| crystal | space group | lab value | method | shear elastic modulus [GPa] | tensile modulus [GPa] | Poisson's ratio ν | density ρ [g cm⁻³] | K [GPa] | elastic anisotropy (universal index) |
|---|---|---|---|---|---|---|---|---|---|
| magnesium aluminium oxide (MgAl2O4) | R3m | MgAl2O4 (cubic, Fd-3m): bulk modulus = 195 GPa (polycrystal, 293 K); MgAl2O4 (spinel, Fd-3m): shear modulus = 107.2 GPa (single crystal, 298 K, Hill average from single-crystal elastic constants, ultrasonic pulse), Young's modulus = 280 GPa (ceramic), Poisson's ratio = 0.26 (polycrystal, 293 K), density = 3.6 g/cm³ (298 K) | r2SCAN | 109 | 277 | 0.27 | 3.58 | 200 | 0.94 |
| In2IrHf6 | P-62m | - | r2SCAN | 55.4 | 144 | 0.30 | 12.9 | 123 | 0.54 |
| ZnSc2YN | P4/mmm | - | r2SCAN | 74.0 | 179 | 0.21 | 4.64 | 102 | 0.13 |
| SrNi2Zn | R-3m | - | r2SCAN | 31.3 | 81.7 | 0.31 | 5.83 | 66.5 | 3.1 |
| AlFe4Hf3 | P4/mmm | - | r2SCAN | 78.0 | 200 | 0.28 | 10.9 | 152 | 0.37 |
| Sc3Pt3Al8 | C2/m | - | r2SCAN | 51.6 | 136 | 0.31 | 6.58 | 117 | 1.2 |
| Ru5Ti4Si | P4/mmm | - | r2SCAN | 124 | 317 | 0.28 | 8.61 | 241 | 0.35 |
| α-quartz-type beryllium difluoride | - | BeF2 (amorphous): Poisson's ratio = 0.147 (298 K), bulk modulus = 19 GPa (adiabatic); BeF2 (amorphous, vitreous): density = 2 g/cm³ | r2SCAN | 25.4 | 56.5 | 0.11 | 2.40 | 24.0 | 0.83 |
| Ta3HfLaO11 | C2 | - | r2SCAN | 66.9 | 178 | 0.33 | 8.08 | 176 | 1.1 |
| ammonium heptafluoroprotactinate(V) ((NH4)2PaF7) | P21/c | - | r2SCAN+rVV10 | 14.5 | 38.8 | 0.34 | 4.11 | 38.5 | 1.2 |
| Au3V | P4/nmm | - | r2SCAN | 32.9 | 91.2 | 0.39 | 15.7 | 131 | 6.0 |
| RhTeCl | C2/m | - | r2SCAN+rVV10 | 19.1 | 48.5 | 0.27 | 6.33 | 26.7 | 3.1 |
| Sm2Tl | Pmmn | - | r2SCAN | 24.4 | 63.5 | 0.30 | 9.40 | 53.2 | 0.65 |
| ordered In0.5Al0.5N | Pmc21 | - | r2SCAN | 85.4 | 220 | 0.29 | 5.52 | 172 | 0.11 |
| PtCoTi2 | P4/mmm | - | r2SCAN | 69.3 | 183 | 0.32 | 10.1 | 169 | 0.24 |
| face-centered cubic platinum | - | shear modulus = 62 GPa, Young's modulus = 168 GPa (isotropic), Poisson's ratio = 0.39, density = 21.45 g/cm³ (pure), bulk modulus = 280 GPa (isothermal) | r2SCAN | 50.1 | 142 | 0.41 | 21.2 | 272 | 0.07 |
| Fe6CaAs4 | P-6m2 | - | r2SCAN | 55.3 | 135 | 0.22 | 6.72 | 81.6 | 0.06 |
| Cu3Ho3Sb4 | I-43d | - | r2SCAN | 56.2 | 138 | 0.23 | 9.05 | 84.9 | 0.00 |
| Ru4ScY | F-43m | - | r2SCAN | 31.2 | 88.5 | 0.42 | 8.80 | 181 | 2.8 |
| AuZr4C3 | P63/mmc | - | r2SCAN | 87.6 | 226 | 0.29 | 8.25 | 180 | 0.45 |
| Sn2Fe2Y2C | C2/m | - | r2SCAN | 44.1 | 114 | 0.29 | 6.67 | 90.0 | 1.4 |
| Ba2AgAu6Si | R-3m | - | r2SCAN | 18.5 | 51.0 | 0.38 | 10.8 | 70.9 | 1.1 |
| Fe7Zr3B2 | R-3m | - | r2SCAN | 86.2 | 218 | 0.27 | 7.35 | 155 | 0.08 |
| SrPd6Sb4 | P-6m2 | - | r2SCAN | 28.6 | 79.0 | 0.38 | 9.20 | 112 | 0.19 |